crystal  system  functional  remark  result
homogeneous gas-phase protolytic reaction between SiF4 and PH3 producing PH2SiF3 and HF  -  ωB97X-D3(BJ)  -  ΔS‡(298 K, 1 bar) relative to separated reactants on the singlet surface -133.7 J/(mol K); ΔZPE‡ (singlet, relative to separated reactants) -1.0 kJ mol⁻¹
homogeneous gas-phase protolytic reaction between RuOF3I and HI producing RuOF2I2 and HF  -  ωB97X-D3(BJ)  -  ΔS‡(298 K, 1 bar) relative to separated reactants on the singlet surface -152.5 J/(mol K); ΔZPE‡ (singlet, relative to separated reactants) -0.8 kJ mol⁻¹
the gas-phase protolysis Hf(NH2)I3 + NH3 → Hf(NH2)2I2 + HI  -  ωB97X-D3(BJ)  -  ΔS‡(298 K, 1 bar) relative to separated reactants on the singlet surface -167.2 J/(mol K); ΔZPE‡ (singlet, relative to separated reactants) -7.6 kJ mol⁻¹
gas-phase reaction Ru(cymene) + Si(OH)3(Si(OH)3) → Ru(Si(OH)3)2(cymene)  second reactant: a molecular model of an oxygen vacancy, which is an Si-Si bond; surface modeled: silica; cymene: p-cymene  ωB97X-D3(BJ) (ωB97X-V for some structures)  -  ΔS‡(298 K, 1 bar) relative to separated reactants on the singlet surface -239.5 J/(mol K); ΔZPE‡ (singlet, relative to separated reactants) 9.2 kJ mol⁻¹
gas-phase silylation WH2Cp2 + Si2Cl6 → WH(SiCl3)Cp2 + SiHCl3  -  ωB97X-D3(BJ)  -  ΔS‡(298 K, 1 bar) relative to separated reactants on the singlet surface -197.1 J/(mol K); ΔZPE‡ (singlet, relative to separated reactants) 4.1 kJ mol⁻¹
homogeneous gas-phase protolytic reaction between SiH2I2 and (CH3)2NNH2 producing SiH2INHN(CH3)2 and HI  -  ωB97X-D3(BJ)  -  ΔS‡(298 K, 1 bar) relative to separated reactants on the singlet surface -172.8 J/(mol K); ΔZPE‡ (singlet, relative to separated reactants) -10.8 kJ mol⁻¹
homogeneous gas-phase protolytic reaction between Ru(OH)Cl3 and H2O producing Ru(OH)2Cl2 and HCl  -  ωB97X-D3(BJ)  -  ΔS‡(298 K, 1 bar) relative to separated reactants on the singlet surface -158.9 J/(mol K); ΔZPE‡ (singlet, relative to separated reactants) -1.7 kJ mol⁻¹
gas-phase protolysis Cu(P(CH3)3)(acac) + HCl → Cu(P(CH3)3)Cl + Hacac  Hacac: acetylacetone (enol), acac: acetylacetonate  ωB97X-D3(BJ)  -  ΔS‡(298 K, 1 bar) relative to separated reactants on the singlet surface -162.4 J/(mol K); ΔZPE‡ (singlet, relative to separated reactants) 11.7 kJ mol⁻¹
SiH2I2 + SiHCl3 → SiH2ISiCl3 + HI (silylation, gas phase)  -  ωB97X-D3(BJ)  -  ΔS‡(298 K, 1 bar) relative to separated reactants on the singlet surface -163.9 J/(mol K); ΔZPE‡ (singlet, relative to separated reactants) -5.0 kJ mol⁻¹
homogeneous gas-phase protolytic reaction between SiCl(CH3)(OCH3)2 and CH3OH producing SiCl(OCH3)3 and CH4  -  ωB97X-D3(BJ)  -  ΔS‡(298 K, 1 bar) relative to separated reactants on the singlet surface -187.1 J/(mol K); ΔZPE‡ (singlet, relative to separated reactants) -3.1 kJ mol⁻¹
homogeneous gas-phase protolytic reaction between WCl5 and PH3 producing W(PH2)Cl4 and HCl  -  ωB97X-D3(BJ)  -  activation entropy at 298 K and 1 bar relative to the separated reactants on the doublet surface -150.2 J/(mol K); ZPE contribution to ΔH‡ relative to the separated reactants on the doublet surface -0.7 kJ mol⁻¹
gas-phase abstraction Ru(MeCp)2 + H → Ru(cyclo[C(CH2)CHCHCHCH])(MeCp) + H2  -  ωB97X-D3(BJ)  -  activation entropy at 298 K and 1 bar relative to the separated reactants on the doublet surface -79.5 J/(mol K); ZPE contribution to ΔH‡ relative to the separated reactants on the doublet surface -6.4 kJ mol⁻¹
the gas-phase ligand exchange RuCl4 + Si2H6 → RuHCl3 + SiH3SiH2Cl  -  ωB97X-D3(BJ) (ωB97X-V for some structures)  a ground state's spin is unsure  ΔS‡(298 K, 1 bar) relative to separated reactants on the singlet surface -150.0 J/(mol K); ΔZPE‡ (singlet, relative to separated reactants) 5.8 kJ mol⁻¹